The reaction AsH2C(CH3)3(g) + Cl* → AsHC(CH3)3* + HCl(g) (exchange with a surface group; the molecule's H atom bonds to the surface group's Cl atom, and the rest of the molecule stays on the surface) at a surface Al atom on otherwise adsorbate-free AlAs(110) surface (H on an adjacent As, 1.36 nm² surface cell) was studied in HSE06-D3(BJ)//r2SCAN+rVV10 (remark: not checked against measurements; no saddle was found), where its activation barrier (from the adsorbed state) equals 2.53 eV.

The reaction O-SiHMe(OEt)* + H2O → O-SiHMe(OH)* + EtOH (co-reactant's ligand exchange; following O-H* + SiHMe(OEt)2 → O-SiHMe(OEt)* + EtOH; the grafted Si is bonded to one O of the surface) on α-cristobalite SiO2(101) with 4.9 single silanols per nm² (1.63 nm² cell) was studied in HSE06-D3(BJ)//r2SCAN+rVV10 (remark: r2SCAN+rVV10 missed its lab check on barriers; a higher saddle may lie on the way), where its activation barrier (from the adsorbed state) equals 1.31 eV, its transition-state energy (relative to the separated reactants) equals 0.54 eV and its reverse barrier (from the adsorbed products) equals 1.32 eV.

The reaction N-Zr(NMe2)3* + NH3 + NH3 → N-Zr(NH2)(NMe2)2* + HNMe2 + NH3 (co-reactant's ligand exchange; following N-H* + Zr(NMe2)4 → N-Zr(NMe2)3* + HNMe2; the grafted Zr is bonded to one NH and one NH2 of the surface) on β-Si₃N₄(0001) terminated with 6.0 NH₂ and 6.0 NH groups per nm² (A_cell = 1.50 nm²) was studied in HSE06-D3(BJ)//r2SCAN+rVV10 with a ωB97M-V cluster correction (remark: r2SCAN+rVV10 missed its lab check on barriers), where its activation barrier (from the adsorbed state) equals 1.16 eV, its transition-state energy (relative to the separated reactants) equals 0.22 eV, its reverse barrier (from the adsorbed products) equals 0.91 eV and its overall barrier (largest rise from any state to a later one, desorption included) equals 1.16 eV.

The ligand transfer F* + SiI(CH3)3 → I* + SiF(CH3)3, which hands I to the added Al atom (originally bonded to 5 F) on AlF₃/α-AlF₃(01-12) with one AlF₃ unit added (1.92 nm² slab cell) was studied in ωB97M-V//r2SCAN+rVV10 (remark: r2SCAN+rVV10 missed its lab check on barriers; a higher saddle may lie on the way; a lower path may exist; the barrier may be largely the molecule's release from another site), where its activation barrier (from the adsorbed state) equals 1.75 eV, its transition-state energy (relative to the separated reactants) equals 0.74 eV and its reverse barrier (from the adsorbed products) equals 1.47 eV.

The etch step (*Ge)GeHF2 → *GeF + GeHF(g) (GeHF leaving) on Ge(111), with one H on each top Ge atom (1.25 nm² cell) was studied in r2SCAN+rVV10 (remark: this method missed its lab check on barriers; the products lie above the transition state; the saddle covers only part of the step), where its activation barrier equals 1.39 eV and its overall barrier (largest rise from any state to a later one, desorption included) equals 2.01 eV.

The etch step *AlBr + HBr(g) → *AlBr-Br + H (on 1 Br) (HBr splitting its H-Br bond; once the site has reacted with 1 HBr) on amorphous-phase Al₂O₃ with a clean, unfunctionalized surface (before the step the site Al has bonds of 1.71, 1.79 and 1.82 (to O) and 2.27 Å (to Br), 1.11 nm² slab cell) was studied in RPBE//r2SCAN+rVV10 (remark: not checked against measurements; a lower path may exist; one patch of a glass that a learned potential made), where its activation barrier (from the adsorbed state) equals 0.81 eV and its transition-state energy (relative to the separated reactants) equals 0.64 eV.

Within HSE06-D3(BJ)//r2SCAN+rVV10, the reaction GeCl3* + H* → GeCl2* + HCl(g) (elimination from an adsorbed fragment; the group's Cl leaves with the other site's H) at two bonded surface atoms (Si-GeCl3 and Si-H) on otherwise H-terminated Si(110) (A_cell = 1.25 nm²) (remark: not checked against measurements; the saddle may be that of another motion) is found to have an activation barrier of 2.38 eV and a reverse barrier (from the adsorbed products) of 0.37 eV.

Within RPBE//r2SCAN+rVV10, the ligand transfer F* + BCl3 → Cl* + BFCl2, which hands Cl to a top Sc atom (originally bonded to 6 F) on hexacoordinate site on the (100) face of ScF₃ (1.62 nm² slab cell) (remark: r2SCAN+rVV10 missed its lab check on barriers) is found to have an activation barrier (from the adsorbed state) of 0.26 eV, a transition-state energy (relative to the separated reactants) of 0.29 eV, a reverse barrier (from the adsorbed products) of 0.79 eV and an overall barrier (largest rise from any state to a later one, desorption included) of 0.29 eV.

The reaction Y-O + NH3 → Y-NH2 + H-O of one molecule with one Y-O bond in Y₂O₃ (amorphous) (at one representative 2.16 Å Y–O bond, attacked Y coordinated by 6 O, leaving O by 4 Y at 87°, 100° and 105° to that bond) was studied in PBE0-D3(BJ) on r2SCAN+rVV10 geometries (remark: barely checked against measurements; a learned potential made the glass; other bonds change too; probably about 0.2 eV too low, to judge by coupled cluster on molecules; the search is unsure in glasses with a metal; next to no barrier is left with zero-point energy; the attacked bond doesn't fully break), where its activation barrier (from the molecule's lowest state beside the bond) equals 0.07 eV.

The reaction As(CH3)3(g) → As(CH3)2* + CH3* (dissociative adsorption) at the two atoms of one dimer (bare As and bare As) on bare GaAs (001) slab with a c(4×4)β surface reconstruction (the block's central dimer, A_cell = 1.28 nm²) was studied in RPBE//r2SCAN+rVV10 (remark: r2SCAN+rVV10 missed its lab check on barriers; the saddle covers only part of the step; the saddle may be that of another motion), where its activation barrier (from the adsorbed state) equals 2.56 eV and its transition-state energy (relative to the separated reactants) equals 2.83 eV.

The reaction OH* + phenol → OPh* + H2O (surface group's replacement) on hydroxylated β-Ga₂O₃(010) with 5.8 terminal and 5.8 bridging OH/nm² (in-plane supercell area 1.37 nm²) was studied in ωB97M-V//r2SCAN+rVV10 (remark: not checked against measurements; the barrier may be largely the molecule's release from another site), where its activation barrier (from the adsorbed state) equals 0.70 eV, its transition-state energy (relative to the separated reactants) equals -0.43 eV, its reverse barrier (from the adsorbed products) equals 0.27 eV and its overall barrier (largest rise from any state to a later one, desorption included) equals 0.88 eV.

The reaction O-SnI3* + H2O → O-SnI2(OH)* + HI (co-reactant's ligand exchange; following O-H* + SnI4 → O-SnI3* + HI; the grafted Sn is bonded to one O and one OH of the surface) on hydroxylated rutile SnO2(110), with 4.7 terminal OH and 4.7 bridging OH per nm² (A_cell = 1.29 nm²) was studied in RPBE//r2SCAN+rVV10 (remark: r2SCAN+rVV10 missed its lab check on barriers; sensitive to the slab's thickness; the saddle may be that of another motion), where its activation barrier (from the adsorbed state) equals 0.90 eV, its transition-state energy (relative to the separated reactants) equals 0.76 eV, its reverse barrier (from the adsorbed products) equals -0.01 eV and its overall barrier (largest rise from any state to a later one, desorption included) equals 0.91 eV.

Within r2SCAN+rVV10, the etch step Cl2(g) → Cl (on a further Si) + Cl (on the site's neighbour Si), with the surface's Si-Si parted, and Si-H formed (the first reaction of Cl2 near the Si-Si back bond of (*GeH)(*Si)2SiH) on H-covered Si₀.₅Ge₀.₅(100) surface (2×1, 1 H on each dimer atom) (near the site: one Si that starts bonded to Si at 2.35, Ge at 2.38, Ge at 2.40 and Ge at 2.41 Å, 1.22 nm² cell) (remark: this method missed its lab check on barriers; another bond may react more easily; one random arrangement of the alloy; the path was followed in a higher electronic state) is found to have an activation barrier (from the adsorbed state) of 0.19 eV, a transition-state energy (relative to the separated reactants) of -0.11 eV, a reverse barrier (from an intermediate) of 1.73 eV and an overall barrier (largest rise from any state to a later one) of 0.19 eV.

The etch step *PH + HF(g) → F (on 1 Ga) + *PH-H (HF splitting its H-F bond; once the site has reacted with 1 HF) on adsorbate-free GaP(110) (1.25 nm² slab cell) was studied in r2SCAN+rVV10 (remark: not checked against measurements; a higher saddle may lie on the way), where its activation barrier (from the adsorbed state) equals 1.32 eV, its transition-state energy (relative to the separated reactants) equals 0.25 eV and its reverse barrier equals 0.28 eV.

The reaction Ti(NMe2)4 → Ti(NMe2)3* + NMe2* (dissociative adsorption) on Ir(111) clean surface (in-plane supercell area 1.02 nm²) was studied in RPBE//r2SCAN+rVV10 (remark: r2SCAN+rVV10 missed its lab check on barriers; crowded by its periodic images; the saddle may be that of another motion), where its activation barrier (from the adsorbed state) equals 0.22 eV, its transition-state energy (relative to the separated reactants) equals 0.93 eV, its reverse barrier equals 0.44 eV and its overall barrier (largest rise from any state to a later one) equals 0.93 eV.

Within r2SCAN+rVV10, the reaction NMe2* → MeN=CH2* + H* (ligand's decomposition on a metal; following HNMe2 → NMe2* + H) on Co(0001) clean surface (in-plane supercell area 0.84 nm²) is found to have an activation barrier of 0.68 eV and a reverse barrier of 0.66 eV.

The ligand transfer F* + BCl3 → Cl* + BFCl2, which hands Cl to a top Hf atom (originally bonded to 6 F; already with 2 Cl in place of as many F) on HfF₄(100) slab (1.52 nm² slab cell) was studied in rev-vdW-DF2//r2SCAN+rVV10 (remark: r2SCAN+rVV10 missed its lab check on barriers; other bonds change too), where its activation barrier (from the adsorbed state) equals 0.73 eV, its transition-state energy (relative to the separated reactants) equals 0.49 eV, its reverse barrier (from the adsorbed products) equals 0.65 eV and its overall barrier (largest rise from any state to a later one, desorption included) equals 0.73 eV.

Within r2SCAN+rVV10, the reaction Si-O + NH3 → Si-NH2 + H-O of one molecule with one Si-O bond in ZrSiO₄ (amorphous) (for a representative 1.64 Å bond between the Si under attack (bound to 4 O) and the leaving-group O (bound to 1 Si and 2 Zr, at 113° and 132° to the bond)) (remark: barely checked against measurements; a learned potential made the glass; other bonds change too; probably about 0.2 eV too low, to judge by coupled cluster on molecules; the search is unsure in glasses with a metal; includes the molecule's move from another atom, where it may react more easily) is found to have an activation barrier (from the molecule's lowest state beside the bond) of 3.23 eV.

The etch step *ZnCl + HCl(g) → *ZnCl-Cl + H (on 1 O), where Cl is shared with Zn (HCl splitting its H-Cl bond; once the site has reacted with 1 HCl) on bare (10-10) surface of wurtzite ZnO (A_cell = 1.34 nm²) was studied in r2SCAN+rVV10 (remark: not checked against measurements; no saddle was found), where its activation barrier (from the start of the path) equals 0.00 eV.

Within RPBE//r2SCAN+rVV10, the reaction O-BCl2* + H2O → O-BCl(OH)* + HCl (co-reactant's ligand exchange; following O-H* + BCl3 → O-BCl2* + HCl; the grafted B is bonded to one O and one OH of the surface) on a-InGaZnO₄ with 6.9 OH/nm² (in-plane supercell area 1.16 nm²) (remark: r2SCAN+rVV10 missed its lab check on barriers; one patch of a glass that a learned potential made; the barrier may be largely the molecule's release from another site; the saddle covers only part of the step; the saddle may be that of another motion; the starting surface has a lower form) is found to have an activation barrier (largest rise from a minimum to a saddle) of 0.56 eV and a transition-state energy (relative to the separated reactants) of 0.21 eV.

The reaction N2H4(g) + CH3* → N2H3* + CH4(g) (exchange with a surface group; the molecule's H atom bonds to the surface group's C atom, and the rest of the molecule stays on the surface) at a surface Ga atom on otherwise H-terminated GaN(0001) (H on 3 of every 4 surface atoms, including a neighbouring Ga, 1.05 nm² slab cell) was studied in ωB97M-V//r2SCAN+rVV10 (remark: not checked against measurements), where its activation barrier (from the adsorbed state) equals 1.68 eV, its transition-state energy (relative to the separated reactants) equals -0.65 eV and its reverse barrier (from the adsorbed products) equals 1.25 eV.

Within r2SCAN+rVV10, the reaction Si-CH3 + CH3OH → Si-OCH3 + CH4 of one molecule with one Si-CH3 bond in amorphous SiC:H dielectric whose H atomic fraction is 42% (represented by Si₄₀C₄₄H₆₀) (reaction at the bond whose TS lies lowest of those examined) (remark: barely checked against measurements; the glass is a bond-switching model; probably about 0.2 eV too low, to judge by coupled cluster on molecules) is found to have an activation barrier (from the molecule's lowest state beside the bond) of 1.50 eV.

The etch step (*Sb)2(*SbCl)GaCl → the surface without it + GaCl(g) (GaCl leaving; once the site has reacted with 1 Cl2) on bare GaSb(110) (1.58 nm² cell) was studied in rev-vdW-DF2//r2SCAN+rVV10 (remark: not checked against measurements; it's only for a move to another site; the saddle may be that of another motion), where its activation barrier equals 1.29 eV, its reverse barrier (from the adsorbed products) equals 0.70 eV and its overall barrier (largest rise from any state to a later one, desorption included) equals 1.41 eV.

The reaction SbH3(g) → SbH2* + H* (dissociative adsorption; SbH2 goes to the Ge atom and H to the Sn atom) at the two atoms of one dimer (bare Ge and bare Sn) on clean Ge(001)-(2×1) (in-plane supercell area 2.56 nm²) was studied in r2SCAN+rVV10 (remark: this method missed its lab check on barriers; a barrierless path may exist; a lower path may exist), where its activation barrier (from the adsorbed state) equals 0.76 eV, its transition-state energy (relative to the separated reactants) equals -0.12 eV and its reverse barrier equals 1.49 eV.